According to vdW-DF3-opt2, double perovskite Sr2AlTaO6 (space group Fm-3m) (+1% biaxial strain in the (110) plane) has a calculated lowest direct bandgap of 3.551 eV.
At the PET-MAD-S 1.6 (machine-learned potential) level, AsGaIn₃N₃ (space group No. 156) shows a formation energy per atom of -0.07 eV per atom.